Computed values

1. CoPSe [P21/c]: HISS calculated energy band gap 1.35 eV
2. AsP2Rb2 [#69]: DFT-r2SCAN calculated largest spacing between adjacent energy levels near the Fermi level 0.882 eV, calculated E_LUMO − E_HOMO 0.882 eV
3. LiO8Sb3 [#14], Pd substitutional on Li, substituted fraction x = 1/4: DFT-PBEsol substitution energy E_sub 4.88 eV
4. Sc3Pt3CuGe2 [P-62m], (10-10) surface, 11.4 Å film: DFT-r2SCAN surface energy γ 1.81 J m-2